With PET-MAD-S 1.6 (machine-learned potential), we obtain for monoclinic Cd₂ZnTe₃ (No. 5) (remark: without LO-TO splitting) a highest Γ-point phonon frequency of 172 cm⁻¹. With HSE06, we obtain for the (010) surface of HgZnS2 (Cm) (9.8 Å film) a VBM depth below vacuum of 6.39 eV. Calculations on a neutral tin vacancy defect in tetragonal Ti₂Ni₂Sn (No. 136) (calculated in a cell of 40 atoms) with PBEsol yield an electronic density of states near the Fermi level (within about 0.4 eV) of 0.724 states/eV per atom. With r²SCAN+D4, we obtain for the (010) monoclinic InGa₃AlP₅ surface (No. 8) (7.8 Å thick) a CBM depth below vacuum of 4.08 eV. With r2SCAN, we obtain for tetragonal In₅Sn₃ (No. 123) a unit-cell edge length a of 3.498 Å and a c of 17.47 Å. With HSE06, we obtain for rutile WO₂ (No. 136) a computed energy gap of 0.00 eV. With PBEsol, we obtain for the (110) surface of IrNiCu2 (P4mm) (3.7 Å film) a workfunction of 5.11 eV. With LDA, we obtain for neutral nickel on the gallium site in rhombohedral Sc₄NiCu₂Ga (No. 166) (calculated in a cell of 32 atoms) an electronic density of states near the Fermi level (within about 0.4 eV) of 0.755 states/eV per atom. With HSE06, we obtain for neutral arsenic on the nitrogen site (next to 3 Ga and 1 In) in monoclinic InGa₃N₂As₂ (No. 6) (32 atoms per supercell, pure elements as reference) (remark: doubtful: it includes the strain energy of another functional's geometry) a defect formation enthalpy ΔH_f of -1.29 eV. With HSE06, we obtain for the (110) tetragonal Nb₅Mn₄Ru surface (No. 123) (6.5 Å thick) an electronic density of states near the Fermi level (within about 0.2 eV) of 0.494 states/eV per atom, a spin polarization ratio near the Fermi energy of -16.24 % and a maximum site-projected spin moment of 3.500 μ_B. With HISS, we obtain for the (010) surface of SrCa5S6 (C2/m) (12.1 Å film) a VBM depth below vacuum of 5.40 eV. Calculations on the (112̄0) 3R-ScAgO₂ surface (8.0 Å thick) with HSE06 yield a mean nearest-neighbour distance of 2.034 Å, a film thickness (nucleus to nucleus) of 6.344 Å and a shortest nearest-neighbor distance of 1.985 Å. With SG4, we obtain for the (110) tetragonal Ca₅AuZn₄ surface (No. 123) (5.1 Å thick) (remark: doubtful: it includes the strain energy of another functional's geometry) an E_surf of 0.68 J/m2. With r²SCAN+SOC, we obtain for the (010) orthorhombic TaRuSi surface (No. 62) (3.8 Å thick) a workfunction of 4.69 eV. With PBEsol, we obtain for Cd substituting for Al (site 2 of 4) in kyanite (Al2SiO5) (P-1) (1 in 8) a total magnetization of the cell of 0.999 μ_B and a maximum site-projected spin moment of 0.272 μ_B. Calculations on a nanosheet of monoclinic WMoS₂Se₂ (No. 10) (1 monolayer) with r²SCAN+D3(BJ) yield a ΔE_f of -0.76 eV/atom.